Calculated properties

## monoclinic ZrO2 in P21/c, C on O's site next to Sr on Zr's site, charge +1, spin 1/2, on the O site with 3 Zr at a mean 2.09 Å, about C1 symmetry, nucleus: Zr with 6 O at 2.00 to 2.30 Å and 1 C at 2.43 Å, 2.43 Å from the atom with the most spin
DFT-HSE06 results
remark: this charge is never the stable one
f component of the site's PAW-sphere spin magnetisation: 0.001 electrons